Simulation summary

| Formula | Space group | Theory | Remark | Incompressibility [GPa] |
|---|---|---|---|---|
| K3RbMg4Bi4 | I4mm | PET-MAD-S 1.6 (machine-learned potential) | - | 21 |
| ZrAgZn2 | Fm-3m | DFT (PBEsol) | - | 120 |
| TiVC2 | P63/mmc | DFT (PBEsol) | - | 295 |
| In5P2AsSb2 | I-4m2 | PET-MAD-S 1.6 (machine-learned potential) | - | 54 |
| MoCu5 | Cmmm | EAM (force field) | doubtful: it relaxed to a cell whose proportions differ from the given one's by over 8% | 133 |
| Zr5In | Cmmm | PET-OMat-S (machine-learned potential) | - | 85 |
| MgY2GeO6 | R-3 | DFT (PBEsol) | - | 137 |
| Pb3Zn2SeSTe3 | Cm | MACE-MPA-0 (machine-learned potential) | - | 17 |